With HSE, we obtain for Nb_Zr-V_O in m-ZrO2 (charge +2, spin 1/2, on the O site with 3 Zr at a mean 2.09 Å, about C1 symmetry, nucleus: O with 1 Nb at 1.93 Å and 2 Zr at 2.18 to 2.24 Å, 1.93 Å from the atom with the most spin) a smallest-magnitude principal value of the ¹⁷O hyperfine tensor of -3.02 MHz, a principal component of A(¹⁷O) with the second-largest magnitude of 3.99 MHz, a ¹⁷O A-tensor eigenvalue of largest magnitude of 8.79 MHz and a core-polarization contribution to the ¹⁷O isotropic hyperfine coupling constant of -1.00 MHz.